First-principles data

- HfO₄Zr (P1̄), K-on-Hf substitution (KHf), ordered alloy, chemical potentials referenced to the elemental phases: hybrid DFT (HSE06) (remark: a hybrid suits this metal reservoir poorly; not checked against measurements) ΔHf (EF = E_VBM + Eg/2) 9.48 eV, most stable charge state with the Fermi level at midgap -3 e, defect formation energy ΔHD,q (q = +1, EF = EV) 11.61 eV, defect formation energy ΔHD,q (q = -1, EF = EV) 14.26 eV, defect formation energy ΔHD,q (q = -3, EF = EV) 17.66 eV